Calculations on a neutral Hf vacancy defect (Vac$_{\mathrm{Hf}}$) in cubic Co$_7$Ge$_6$Hf$_4$ (space group #229) (34-atom cell) with DFT-r2SCAN yield a density of states within about 0.4 eV of the Fermi level of 0.422 states/eV per atom.
Calculations on a neutral Sn vacancy defect (Vac$_{\mathrm{Sn}}$) (site 1 of 2) in ε-AuSn$_2$ (24-atom cell) with LAK yield a density of states within about 0.4 eV of the Fermi level of 0.326 states/eV per atom.
Calculations on a neutral C vacancy defect (Vac$_{\mathrm{C}}$) (site 2 of 2) in ζ-C$_3$Nb$_4$ (28-atom cell) with DFT-PBEsol yield a density of states within about 0.4 eV of the Fermi level of 0.450 states/eV per atom.
With DFT-PBEsol, we obtain for a Sb-on-Sn substitution (Sb$_{\mathrm{Sn}}$) in trigonal CGeSiSn (space group #156) (1 in 9) a density of states within about 0.4 eV of the Fermi level of 0.145 states/eV per atom.
With rSCAN, we obtain for a neutral Ti vacancy defect (Vac$_{\mathrm{Ti}}$) in monoclinic C$_4$NbTa$_2$Ti (space group #10) (32-atom cell) a density of states within about 0.4 eV of the Fermi level of 0.262 states/eV per atom.
With DFT-PBE, we obtain for a neutral Si vacancy defect (Vac$_{\mathrm{Si}}$) in rhombohedral Si$_2$TaZr (space group #166) (28-atom cell) a density of states within about 0.4 eV of the Fermi level of 0.444 states/eV per atom.
Calculations on cubic CGe$_3$Si$_4$ (space group #215) with DFT-PBE yield a density of states within about 0.4 eV of the Fermi level of 0.096 states/eV per atom, a shear modulus (Hill average) of 64.79 GPa, a Young's modulus (Hill average) of 157.3 GPa, an energy of mixing from SiGe and SiC in the F-43m structure of 268.6 meV/atom, a Poisson's ratio (Hill average) of 0.214 and a Vickers hardness (empirical estimate) of 9.784 GPa.
With DFT-PBEsol, we obtain for Ba substituting for Ac in Ac3In (space group P63/mmc) (1 in 18) a density of states within about 0.4 eV of the Fermi level of 1.114 states/eV per atom.
Calculations on a neutral Ir vacancy in IrPdGe (space group P4/nmm) (24-atom cell) with LAK yield a density of states within about 0.4 eV of the Fermi level of 0.524 states/eV per atom.
Calculations on a neutral N vacancy defect (Vac$_{\mathrm{N}}$) (next to 3 Mo and 3 Ta) in hexagonal Mo$_2$N$_4$TaW (space group #187) (32-atom cell) with DFT-PBEsol yield a density of states within about 0.4 eV of the Fermi level of 0.387 states/eV per atom.
Calculations on a neutral Mo-on-W antisite in WMoSi4 (space group Cmme) (36-atom cell) with DFT-PBEsol yield a density of states within about 0.4 eV of the Fermi level of 0.118 states/eV per atom.
With TPSS, we obtain for Li2CdSiGe2 (space group R3m) a density of states within about 0.4 eV of the Fermi level of 0.223 states/eV per atom.
With DFT (LDA), we obtain for hexagonal C$_2$SiTa (space group #186) a density of states within about 0.4 eV of the Fermi level of 0.345 states/eV per atom.
With WC, we obtain for a Pb-on-In substitution (Pb$_{\mathrm{In}}$) in tetragonal Ag$_3$In$_2$Sn (space group #123) (1 in 8) a density of states within about 0.4 eV of the Fermi level of 0.363 states/eV per atom.
With r²SCAN+D3(BJ), we obtain for a Sb-on-S substitution (Sb$_{\mathrm{S}}$) (site 3 of 6) in trigonal S$_3$SeTaW (space group #156) (5.56% Sb) a density of states within about 0.4 eV of the Fermi level of 0.336 states/eV per atom.
Calculations on a neutral N vacancy in TaNbCN (space group P3m1) (36-atom cell) with DFT-PBEsol yield a density of states within about 0.4 eV of the Fermi level of 0.482 states/eV per atom.
Calculations on CdGeAs2 (space group Amm2) with revPBE+D3(BJ) (remark: doubtful: the average over energy may be far from the value at the Fermi level itself, and can even change the other way) yield a density of states within about 0.4 eV of the Fermi level of 0.286 states/eV per atom.
With PW91, we obtain for tetragonal HgMg$_6$Sn (space group #123) a density of states within about 0.4 eV of the Fermi level of 0.378 states/eV per atom.
With optB88-vdW, we obtain for orthorhombic ordered Hf$_{0.25}$Zr$_{0.75}$C (space group #65) a density of states within about 0.4 eV of the Fermi level of 0.157 states/eV per atom.
Calculations on Rb substituting for Cs in CsAgF3 (space group I4/mcm) (1 in 6) with DFT-r2SCAN yield a density of states within about 0.4 eV of the Fermi level of 0.251 states/eV per atom.
Calculations on a Zn-on-Sn substitution (Zn$_{\mathrm{Sn}}$) in A15 niobium-tin (space group #223) (12.5% Zn) with DFT-PBEsol yield a density of states within about 0.4 eV of the Fermi level of 1.177 states/eV per atom.
With RPBE, we obtain for a neutral Hf-on-Zr antisite in HfZrH4 (space group C2/m) (24-atom cell) a density of states within about 0.4 eV of the Fermi level of 0.216 states/eV per atom.
Calculations on a Sn-on-Al substitution (Sn$_{\mathrm{Al}}$) (next to 2 Co and 6 Ni) in trigonal Al$_3$CoNi$_2$ (space group #164) (1 in 18) with DFT-PBE yield a density of states within about 0.4 eV of the Fermi level of 0.581 states/eV per atom.
With DFT-PBEsol, we obtain for an In-on-Pb substitution (In$_{\mathrm{Pb}}$) in cubic Li$_3$Pb (space group #225) (1 in 8) a density of states within about 0.4 eV of the Fermi level of 0.321 states/eV per atom.
With DFT-PBEsol, we obtain for tetragonal NbRu$_2$Ti (space group #123) (remark: doubtful) a density of states within about 0.4 eV of the Fermi level of 0.817 states/eV per atom.
Calculations on a Zr-on-Ti substitution (Zr$_{\mathrm{Ti}}$) in tetragonal CoGa$_5$Ti (space group #123) (1 in 4) with DFT (LDA) yield a density of states within about 0.4 eV of the Fermi level of 0.442 states/eV per atom.
With DFT-PBEsol, we obtain for In substituting for Sn in Ge5Sn (space group I-4m2) (1 in 5) a density of states within about 0.4 eV of the Fermi level of 0.147 states/eV per atom.
Calculations on a neutral Ni-on-B antisite defect (Ni$_{\mathrm{B}}$) in tetragonal LaNi$_2$B$_2$C (lanthanum nickel borocarbide) (space group #139) (30-atom cell) with LAK yield a density of states within about 0.4 eV of the Fermi level of 0.358 states/eV per atom.
With r²SCAN+D3(BJ), we obtain for orthorhombic LaPt$_3$Si (space group #25) a density of states within about 0.4 eV of the Fermi level of 0.487 states/eV per atom.
Calculations on a Bi-on-Sn substitution (Bi$_{\mathrm{Sn}}$) (site 3 of 4) in trigonal ordered Sn$_{0.5}$Ge$_{0.5}$ (space group #156) (6.25% Bi) with DFT-r2SCAN yield a density of states within about 0.4 eV of the Fermi level of 0.155 states/eV per atom.
Calculations on Fe2Mn (space group P-3m1) with DFT-PBEsol (remark: not the ground state; doubtful) yield a density of states within about 0.4 eV of the Fermi level of 1.469 states/eV per atom, a spin polarisation near the Fermi level of -6.02 % and a largest spin moment on one atom of 0.846 μB.
With LAK, we obtain for hexagonal ordered Ta$_{0.5}$Nb$_{0.5}$N (space group #187) a density of states within about 0.4 eV of the Fermi level of 0.055 states/eV per atom.